Computed values

According to PBEsol on r2SCAN+rVV10 geometries, rutile-type TiO2 with 5 Hf substituted for Ti per 8 formula units (one quasi-random cell, stress-free, space group Imm2, the ideal rutile cell's axes a ≤ b) (remark: not checked against measurements) has a mean Z*aa(Hf) of 5.57 e, a bb component of the Born effective charge tensor averaged over Hf sites of 5.57 e, a mean Born effective charge Z*cc of Hf of 6.57 e, a mean Z*aa(Ti) of 5.44 e, a bb component of the Born effective charge tensor averaged over Ti sites of 5.44 e and a mean Born effective charge Z*cc of Ti of 6.75 e.